{"compound": "self-trapped holes (a peroxide at charge +2) in amorphous Ga-Zn oxide (Ga:Zn = 2:1)", "system": "charge +2, as a peroxide ion, with O bonded to Ga at 1.89 Å, Zn at 2.02 Å, Zn at 2.39 Å, and O bonded to Zn at 2.04 Å, Zn at 2.07 Å", "method": "r2SCAN", "remark": "a learned potential made the glass; the holes would rather be in the valence band", "O–O bond length [Å]": 1.494, "highest harmonic vibrational frequency of the defect atoms (host fixed) [cm-1]": 873, "average net Bader charge on that O [e]": -0.71}